Simulation summary

According to PET-OMat-S (machine-learned potential), a Va_S (q = 0) center (site 5 of 5) in Cd5S5TeZn [Cm] (relative to the pure elements, supercell of 36 atoms) has a defect formation energy of 2.51 eV.
At the DFT-PBEsol level, a C_i (q = 0) center in CuGa2V [P4/mmm] (relative to the pure elements, supercell of 32 atoms) shows a defect formation energy of 1.54 eV.
At the SevenNet-l3i5 (machine-learned potential) level, a neutral Li-on-Cd antisite in Rb2LiCdF6 [Fm-3m] (40-atom cell, from the pure elements) shows a defect formation energy of 1.31 eV.
According to DFT-HSE06, a Va_Mo (q = 0) center (site 2 of 2) in C3MoSiTi [P3m1] (relative to the pure elements, supercell of 48 atoms) (remark: doubtful: it includes the strain energy of another functional's geometry) has a defect formation energy of 3.09 eV.
According to OFR2, an As_Ga (q = 0) center (site 5 of 6) in AsGa6P2Sb3 [P1] (relative to the pure elements, supercell of 24 atoms) (remark: doubtful: it includes the strain energy of another functional's geometry) has a defect formation energy of 1.66 eV.
At the DFT-HSE06 level, a neutral W vacancy in Ti2WIn [P4/mmm] (32-atom cell, from the pure elements) (remark: doubtful: it includes the strain energy of another functional's geometry) shows a defect formation energy of 2.31 eV.
At the optB88-vdW level, a neutral La interstitial in LaPt3Al2 [Cmcm] (24-atom cell, from the pure elements) (remark: doubtful: it includes the strain energy of another functional's geometry) shows a defect formation energy of 2.92 eV.
At the DFT-PBEsol level, a neutral Ni vacancy (11-fold site) in Ta2Ni5 [C2/c] (28-atom cell, Ni-rich) shows a defect formation energy of 1.87 eV.
At the SevenNet-l3i5 (machine-learned potential) level, a neutral Se-on-Mn antisite in LiZrMn2Se6 [P-3m1] (30-atom cell, from the pure elements) (remark: doubtful: it includes the strain energy of another functional's geometry) shows a defect formation energy of 2.01 eV.
At the DFT-HSE06 level, a Cd_i (q = 0) center in CdO [P6_3mc] (32-atom supercell, O-rich conditions) (remark: doubtful: it includes the strain energy of another functional's geometry) shows a defect formation energy of 4.74 eV.
According to PET-MAD-S 1.6 (machine-learned potential), a Va_Mg (q = 0) center (13-fold site) in Ag4Mg6Y [P-6m2] (relative to the pure elements, supercell of 33 atoms) has a defect formation energy of 1.39 eV.
According to DFT-r2SCAN, a Va_Cu (q = 0) center (site 1 of 2) in AgCu6In [P-6m2] (relative to the pure elements, supercell of 24 atoms) has a defect formation energy of 0.69 eV.